crystal & symmetry & case & expt. & functional & remark & calculated band gap [eV] \\
\hline
InAl₂Ir₃Ru₃Zr₃ & Imm2, No. 44 & - & - & DFT-r2SCAN & doubtful: the gap is so narrow that the bands may be crossed or inverted & 0.02 \\
Al₃Ga₂InSe₃S₃ & P31m, No. 157 & - & - & HSE06+D3 & - & 2.26 \\
SnGa₂Zn₂ & P3̄m1, No. 164 & cell parameters taken from Au₂Ga₂Sn & - & DFT (LDA) & - & 0.00 \\
GaCl₃ & P1̄, No. 2 & under 3 GPa & - & HSE06+D3 & - & 5.28 \\
BC8 Si & - & +1.5% biaxial (110) strain at constant perpendicular cell length & unstrained Si (BC8, Ia-3): band gap = 0.03 eV (direct) & SCC-DFTB (tight binding) & - & 0.00 \\
TiAl₂O₅ & Cmcm, No. 63 & cell parameters taken from Sc₂TiO₅ & - & DFT-HSE06 & - & 4.43 \\
Ba₃SrS₄ & P4/mmm, No. 123 & - & - & DFT-HSE06 & - & 3.16 \\
Ti₃S₂Se₃Te & P3m1, No. 156 & shear strain of +1.8% between the [112̄0] and [11̄00] directions & - & DFT (LDA) & - & 0.00 \\
TlPS₂Se₂ & P1, No. 1 & cell parameters taken from InPS₂Se₂ & - & DFT-HSE06 & - & 2.10 \\
MoW₃SO₇ & Pm, No. 6 & - & - & HLE17 & - & 0.49 \\
V₅ZrO₃ & P31m, No. 157 & - & - & vdW-DF2 & - & 0.00 \\
Ru₂VMg & P4/mmm, No. 123 & - & - & optB88-vdW & - & 0.00 \\
PbSr₃Se₄ & Pmmm, No. 47 & - & - & rev-vdW-DF2 & - & 1.93 \\
CaCdZn2S4 & Amm2 & - & - & DFT-HSE06 & - & 2.79 \\
Ag₂Ba₂SeTeF₂ & P4mm, No. 99 & -1.5% (100) biaxial strain & - & DD-RSH-CAM & - & 2.83 \\
1T-HfSe₂ & P3̄m1, No. 164 & -1.2% (0001) biaxial strain & unstrained HfSe2 (P-3m1): band gap = 1.13 eV & r²SCAN0 & - & 1.89 \\
rhombohedral CsGeCl3 & R3m & - & - & DFT-r2SCAN & - & 2.31 \\
Sr3CaO4 & Pm-3m & - & - & DFT-r2SCAN & - & 3.82 \\
Hg3STe2 & C2 & - & - & DFT-HSE06 & - & 1.60 \\
In₃Ni₂Sr & P6/mmm, No. 191 & - & - & DFT-HSE06 & - & 0.00 \\
InSc₂YN₄ & I4/mmm, No. 139 & -1% uniaxial strain parallel to [110] & - & DFT-r2SCAN & - & 1.01 \\
Ti2PdPtZn2In2 & P-4m2 & - & - & DFT (LDA) & - & 0.00 \\
Al₆Ir₂CoTi₃ & Cmmm, No. 65 & under 10 GPa & - & DFT-PBEsol & - & 0.00 \\
Sc2ZrInO & P4/mmm & - & - & vdW-DF2 & - & 0.00 \\